Simulation summary

TM run on Si5C3 (P-4m2) finished: R(589 nm) = 26.15 %, refractive index at a wavelength of 589 nm = 2.811, optical constant k at λ = 589 nm = 0.838, refractive index at a wavelength of 193 nm = 1.562, optical constant k at λ = 193 nm = 2.664